Computed values

Calculations on Rb4SSe (space group P4/mmm) (-0.5% biaxial strain in the (001) plane) with vdW-DF-cx yield a wavenumber of the lowest-lying optical phonon at the Brillouin zone centre (negative if imaginary) of 45.67 cm-1.
With HSE06, we obtain for CdB2O4 (space group Cccm) a wavenumber of the lowest-lying optical phonon at the Brillouin zone centre (negative if imaginary) of 36.33 cm-1.